First-principles data

formula & space group & case & theory & remark & result \\
\hline
TaAlEuO5 & C2/c, #15 & - & r2SCAN & - & valence-band separation E_v1 − E_v2 within the VBM spin channel 0.00 eV \\
Cu3Pt5 & R-3m, #166 & - & r2SCAN & metallic, and in good metals electrons carry most of the heat & Pugh's ratio B/G 2.68; P-wave velocity V_P 4.50 km/s; transverse acoustic velocity 2.25 km/s; v_m 2.52 km/s; T_D 311 K; minimum lattice thermal conductivity 0.86 W/m·K \\
Al3Au2Sr & C2/m, #12 & - & r2SCAN & - & formation energy per atom -0.61 eV/atom \\
K5AlW6O22 & C2 & - & r2SCAN & - & distance to the convex hull 11 meV atom⁻¹; cohesive energy E_c 5.92 eV/atom; crystal density 5.30 g/cm³; formation energy E_f calculated with spin–orbit coupling (SOC) -2.434 eV/atom \\
Ag5OF4 & I4/m, #87 & - & r2SCAN & - & volume dependence of the magnetic moment, ∂ln m/∂ln V 0.18; bulk modulus 75.6 GPa \\
PdIrSc2 & Fm-3m, #225 & - & r2SCAN & - & real part of the relative permittivity at 633 nm -9.1; imaginary part of the relative permittivity at 633 nm 11 \\
Sm2K3SbTe6 & C2/m, #12 & - & r2SCAN+rVV10 & - & ⟨V_Bader⟩(K) 22.4 Å3; ⟨V_Bader⟩(Sm) 20.3 Å3; ⟨V_Bader⟩(Sb) 25.1 Å3; ⟨V_Bader⟩(Te) 49.4 Å3 \\
Pb2NaIO6 & P2_1/c, #14 & - & r2SCAN & - & mean atomic volume 14.1 Å^3/atom \\
YEuGe2O7 & C2, #5 & Eu-151 Mossbauer data & r2SCAN & - & isomer shift (IS) at the Eu site relative to EuF3 1.8 mm/s \\
CoMnY2Ge2C & Cm, #8 & - & r2SCAN & - & ⟨V_Bader⟩(Y) 15.0 Å3; ⟨V_Bader⟩(Mn) 12.8 Å3; ⟨V_Bader⟩(Co) 13.8 Å3; ⟨V_Bader⟩(Ge) 22.5 Å3; ⟨V_Bader⟩(C) 14.2 Å3 \\
Ti4SiN3 & P6_3/mmc, #194 & - & r2SCAN & - & reflectivity at 450 nm 54 %; reflectivity at 550 nm 71 %; reflectivity at 633 nm 68 %; reflectivity at 650 nm 68 % \\
BiZn2K2As & P-6m2, #187 & - & r2SCAN+rVV10 & - & reflectivity at 450 nm 37 %; reflectivity at 550 nm 37 %; reflectivity at 633 nm 30 %; reflectivity at 650 nm 29 % \\
LaAu2Si & Cmcm & - & r2SCAN & - & average imaginary part of the interband relative permittivity (800–2500 nm) 26 \\
Eu2(CN2)F2 & P-3m1 & - & r2SCAN & - & formation energy per atom -2.29 eV/atom \\
Au2Rb6S & Pnnm, #58 & - & r2SCAN & - & first-neighbor distance r(Rb–S) 3.21 Å; first-neighbor distance r(Rb–Au) 3.48 Å \\
YK2F5 & Pnma, #62 & - & r2SCAN shifted to the HSE06 gap & - & optical absorption edge at 1 μm⁻¹ (direct transitions only) 9.43 eV; calculated onset energy in excess of the band gap E_g 0.21 eV; optical absorption edge at 10 μm⁻¹ (direct transitions only) 10.14 eV; direct contribution to the absorption coefficient at 589 nm 0.00 per μm; limiting efficiency of a 0.5-micrometre-thick solar cell based on the direct absorption spectrum 0.0 % \\
Ga3Pt12Nb & P4/mmm, #123 & - & r2SCAN & - & ħω_p (intraband, unscreened) 2.80 eV; smallest principal Drude plasma energy ħω_p 2.59 eV; solar absorptance α_s (opaque) 41 %; light transmittance τ_v of a 10 nm layer 10 %; hyperbolic bandwidth 0.00 eV; average imaginary part of the interband relative permittivity (800–2500 nm) 31 \\
C8H7Co2O6P & Cc, #9 & - & r2SCAN+rVV10 & - & elastic constant C11 95.4 GPa; elastic constant C12 12.4 GPa; elastic constant C13 29.2 GPa; elastic constant C22 25.6 GPa; elastic constant C23 15.3 GPa; elastic constant C33 68.9 GPa \\
FeVP2O8F2 & P-1, #2 & - & r2SCAN+U & - & modulus of rigidity (G) 52.9 GPa; modulus of elasticity in tension 126 GPa; Poisson's ratio 0.19; crystal density 3.42 g/cm³; bulk modulus 54.1 GPa; universal anisotropy index (5G_V/G_R + K_V/K_R − 6) 2.3 \\
CuNi6B2 & Immm, #71 & - & r2SCAN & - & Im ε_inter at ħω = 3 eV 11; Im ε_inter at ħω = 5 eV 6.4 \\
Al3Pb5F19 phase V & - & - & r2SCAN & - & formation energy per atom -3.16 eV/atom \\
Cu2MgV2O8 & C2/m & - & r2SCAN+U & - & total magnetic moment per atom 0.00 μB/atom \\
Pt5PdSb2 & Pbam, #55 & - & r2SCAN & - & palladium 4d occupation number per atom 9.3; E_F-referenced center of mass of the occupied Pd 4d partial DOS -3.29 eV; platinum 5d occupation number per atom 9.1; E_F-referenced center of mass of the occupied Pt 5d partial DOS -3.45 eV; antimony 5s occupation number per atom 1.6; E_F-referenced center of mass of the occupied Sb 5s partial DOS -10.45 eV \\
Fe2AgRbCl8 & C2/m, #12 & - & r2SCAN+U+rVV10 & - & conduction-band effective mass along the bc-plane normal 24 m_e; m_e* along b 40 m_e \\